Zr2GaSb3 (P-4m2) by DFT (r2SCAN) => net moment 0.00 μB/atom
Sc3Ti4WN8 (R-3m, #166) by DFT (r2SCAN) => energy of formation -1.81 eV/atom
In5O5(OH)Cl4 (P2_1/m, #11) by r2SCAN+rVV10 => net moment 0.00 μB/atom
La2YThN4 (R-3m, #166) by DFT (r2SCAN) => density 7.86 g/cm³, energy above competing phases 33 meV/atom, cohesive energy 6.34 eV/atom, states at Fermi level 0.21 per eV per atom